clean RuAl(110), surface Ru atom (bonded to 6 Al and 4 Ru, and to N and Si of the adsorbate; 0.2 Å above the adsorbate-free surface's top heavy atom; one of 2 alike) beside intact adsorbed SiH2(NMe2)2, adsorbed at a surface density of 1.00 × 10¹⁴ per cm² by r2SCAN+rVV10 (remark: at best metastable, as a reacted form is lower) → minimum Ru–Al bond length 2.58 angstrom, longest Ru–Al bond 2.75 angstrom, shortest Ru-Ru bond distance 2.91 angstrom, longest Ru-Ru bond distance 3.14 angstrom, Ru(surface)-N(adsorbate) bond distance 2.17 angstrom, Ru(surface)-Si(adsorbate) bond distance 2.62 angstrom